{"formula": "KCaCO3F", "sg": "No. 187", "case": "biaxially strained by -3.6% in the (0001) plane", "xc": "WC", "strain energy [meV atom⁻¹]": 17.16, "mean in-plane stress (negative in compression) [GPa]": -5.897}
{"formula": "t-hafnium(IV) oxide", "case": "biaxially strained by -1% in the (110) plane", "xc": "DFT-PBEsol", "remark": "doubtful", "strain energy [meV atom⁻¹]": 3.455}
{"formula": "La2ScAlO6", "sg": "I4/m", "case": "+3% biaxial strain in the (001) plane, other dimensions held", "xc": "MACE-MPA-0 (machine-learned potential)", "strain energy [meV atom⁻¹]": 23.77, "mean in-plane stress (negative in compression) [GPa]": 9.587}
{"formula": "fluorite-type plumbous fluoride", "case": "biaxially strained by +3% in the (111) plane", "xc": "DFT (LDA)", "strain energy [meV atom⁻¹]": 9.085, "mean in-plane stress (negative in compression) [GPa]": 2.956}
{"formula": "α-aluminium trifluoride", "sg": "No. 167", "case": "shear strain of +2.25% between the [1-100] and [11-20] directions", "xc": "optB88-vdW", "strain energy [meV atom⁻¹]": 1.241, "σ_shear [GPa]": 1.648}
{"formula": "ordered Zr0.75Hf0.25O2", "sg": "No. 115", "case": "+3% (110) biaxial strain, out-of-plane dimension fixed", "xc": "SevenNet-0 (machine-learned potential)", "strain energy [meV atom⁻¹]": 21.98, "mean in-plane stress (negative in compression) [GPa]": 9.360}
{"formula": "In3PAsSb", "sg": "Cm", "case": "-1.2% biaxial strain in the (100) plane", "xc": "DFT-PBE", "strain energy [meV atom⁻¹]": 2.655, "mean in-plane stress (negative in compression) [GPa]": -1.151}
{"formula": "NaMnH3", "sg": "No. 221", "case": "biaxially strained by +1.5% in the (111) plane", "xc": "LDA (VWN)", "remark": "not the ground state; doubtful: it includes the strain energy of another functional's geometry", "strain energy [meV atom⁻¹]": 5.127}
{"formula": "K2BiCPO7", "sg": "P21/m", "case": "+3% uniaxial strain along [100]", "xc": "DFT-PBEsol", "strain energy [meV atom⁻¹]": 1.251, "applied uniaxial stress (σ > 0 for tension) [GPa]": 0.976}
{"formula": "NiCuAl", "sg": "No. 8", "case": "uniaxially strained by -2.4% along [001]", "xc": "EAM (force field)", "remark": "doubtful: it relaxed to a cell whose proportions differ from the given one's by over 8%", "strain energy [meV atom⁻¹]": 1.294, "applied uniaxial stress (σ > 0 for tension) [GPa]": -1.417}
{"formula": "ordered Sn0.5Ge0.5Si2N4", "sg": "No. 6", "case": "uniaxially strained by +3% along [001], zero transverse strain", "xc": "GFN1-xTB (tight binding)", "strain energy [meV atom⁻¹]": 6.908, "applied uniaxial stress (σ > 0 for tension) [GPa]": 6.232}
{"formula": "ordered Si0.5Ge0.5", "sg": "No. 25", "case": "biaxially strained by +1.5% in the (001) plane", "xc": "DFT (LDA)", "strain energy [meV atom⁻¹]": 4.339, "mean in-plane stress (negative in compression) [GPa]": 2.191}
{"formula": "HfTi2Nb2N5", "sg": "No. 160", "case": "uniaxially strained by -1% along [0001]", "xc": "DFT-PBE", "strain energy [meV atom⁻¹]": 1.197, "applied uniaxial stress (σ > 0 for tension) [GPa]": -3.523}
{"formula": "GaAl2N3", "sg": "No. 8", "case": "biaxially strained by +3.6% in the (001) plane", "xc": "CHGNet 0.3.0 (machine-learned potential)", "strain energy [meV atom⁻¹]": 21.38, "mean in-plane stress (negative in compression) [GPa]": 8.397}
{"formula": "InGaAlSb3", "sg": "No. 156", "case": "uniaxially strained by +2% along [1-100]", "xc": "PET-MAD-S 1.6+D3(BJ) (machine-learned potential)", "strain energy [meV atom⁻¹]": 2.325, "applied uniaxial stress (σ > 0 for tension) [GPa]": 1.284}
{"formula": "HfZrCN", "sg": "No. 160", "case": "biaxially strained by -2% in the (0001) plane", "xc": "DFT-PBE", "strain energy [meV atom⁻¹]": 16.61, "mean in-plane stress (negative in compression) [GPa]": -11.03}
{"formula": "sulvanite-type copper tantalum selenide", "case": "uniaxially strained by -0.5% along [111]", "xc": "DFT-PBE", "strain energy [meV atom⁻¹]": 0.057}
{"formula": "ZnGaAlO4", "sg": "No. 74", "case": "biaxially strained by +1.5% in the (100) plane", "xc": "PET-OMat-S+D3(BJ) (machine-learned potential)", "strain energy [meV atom⁻¹]": 5.329, "mean in-plane stress (negative in compression) [GPa]": 5.518}
{"formula": "SnSi5C3Ge3", "sg": "No. 156", "case": "uniaxially strained by +1% along [0001], zero transverse strain", "xc": "PET-MAD-S 1.6 (machine-learned potential)", "strain energy [meV atom⁻¹]": 1.279, "applied uniaxial stress (σ > 0 for tension) [GPa]": 2.545}
{"formula": "ordered Sn0.125Si0.375Ge0.5", "sg": "No. 160", "case": "biaxially strained by -1.5% in the (0001) plane", "xc": "SevenNet-l3i5 (machine-learned potential)", "strain energy [meV atom⁻¹]": 4.241, "mean in-plane stress (negative in compression) [GPa]": -1.966}
{"formula": "FeVO3", "sg": "No. 161", "case": "biaxially strained by -1.5% in the (0001) plane", "xc": "SevenNet-l3i5 (machine-learned potential)", "strain energy [meV atom⁻¹]": 3.095, "mean in-plane stress (negative in compression) [GPa]": -3.098}
{"formula": "ordered Ga1.5Al0.5O3", "sg": "No. 8", "case": "uniaxially strained by +1.5% along [001], zero transverse strain", "xc": "DFT-PBE", "strain energy [meV atom⁻¹]": 2.149, "applied uniaxial stress (σ > 0 for tension) [GPa]": 4.607}
{"formula": "LiPt2Sn", "sg": "No. 194", "case": "+1.5% (0001) biaxial strain, out-of-plane dimension fixed", "xc": "DFT-PBE", "strain energy [meV atom⁻¹]": 6.943, "mean in-plane stress (negative in compression) [GPa]": 4.029}
{"formula": "β-trigermanium tetranitride", "case": "biaxially strained by +1% in the (0001) plane", "xc": "DFT-PBEsol", "strain energy [meV atom⁻¹]": 3.113, "mean in-plane stress (negative in compression) [GPa]": 3.994}